Computed values

| crystal | symmetry | case | theory | DOS within ~0.2 eV of EF [states/eV per atom] |
|---|---|---|---|---|
| La3N2 | R-3m | on the lattice of Y3N2 | r2SCAN+D3(BJ) | 0.362 |